Calculated properties

the gas-phase dissociative electron attachment e⁻ + RuCl2(CO)3 → RuCl2(CO)2⁻ + CO was studied in r2SCAN-D4//ωB97X-D3(BJ) (remark: not checked against measurements), where its thermochemical threshold at 0 K equals -1.69 eV. Within ωB97M-V//ωB97X-D3(BJ), gas-phase negative ion formation via e⁻ + ZrCl3I → ZrCl2I⁻ + Cl (remark: not checked against measurements; a ground state's spin is unsure) is found to have a thermochemical threshold at 0 K of 3.23 eV. the gas-phase dissociative ionization e⁻ + TaMeCl4 → TaCl4⁺ + CH3 + 2 e⁻ was studied in ωB97M-V//ωB97X-D3(BJ) (remark: not checked against measurements), where its thermochemical threshold at 0 K equals 9.54 eV. the gas-phase ion-pair formation e⁻ + FeMe → Fe⁺ + CH3⁻ + e⁻ was studied in ωB97M-V//ωB97X-D3(BJ) (remark: not checked against measurements; unsure, as CCSD(T) disagrees; a ground state's spin is unsure), where its thermochemical threshold at 0 K equals 9.91 eV. gas-phase dissociative attachment (e + GeF2(OH) → OH⁻ + GeF2) was studied in PBE0-D3(BJ)//ωB97X-D3(BJ) (remark: not checked against measurements), where its thermochemical threshold at 0 K equals 0.36 eV. Within r2SCAN-D4//ωB97X-D3(BJ), the gas-phase dissociative electron attachment e⁻ + WEtF5 → WF5⁻ + C2H5 (remark: not checked against measurements) is found to have a thermochemical threshold at 0 K of -0.07 eV. the gas-phase dissociative electron attachment e⁻ + PtOBr → PtBr + O⁻ was studied in CCSD(T)//ωB97X-D3(BJ) (remark: not checked against measurements; some of this molecule's thresholds have a large triples correction; a ground state's spin is unsure), where its thermochemical threshold at 0 K equals 2.59 eV. Within ωB97M-V//ωB97X-D3(BJ), the gas-phase ion-pair formation e⁻ + SeH(OiPr) → Se(OiPr)⁺ + H⁻ + e⁻ (remark: not checked against measurements) is found to have a thermochemical threshold at 0 K of 10.53 eV. the gas-phase dissociative ionization e⁻ + AlH3(PMe3) → AlH3⁺ + PMe3 + 2 e⁻ was studied in ωB97M-V//ωB97X-D3(BJ) (remark: not checked against measurements), where its thermochemical threshold at 0 K equals 11.44 eV. the gas-phase dissociative electron attachment e⁻ + InMe2(iPr) → InMe2⁻ + iPr was studied in ωB97M-V//ωB97X-D3(BJ) (remark: not checked against measurements), where its thermochemical threshold at 0 K equals 1.06 eV. Within ωB97M-V//ωB97X-D3(BJ), the gas-phase dissociative ionization e⁻ + Si(NMe2)3(OiPr) → Si(NMe2)3 + OiPr⁺ (rearranged) + 2 e⁻ (remark: not checked against measurements) is found to have a thermochemical threshold at 0 K of 10.91 eV. the electron-induced fragmentation of gas-phase ZrCl into Cl⁺, a neutral zirconium atom and 2 outgoing electrons was studied in ωB97M-V//ωB97X-D3(BJ) (remark: not checked against measurements; a ground state's spin is unsure; an atom's spin-orbit lowering may be too small), where its thermochemical threshold at 0 K equals 17.62 eV.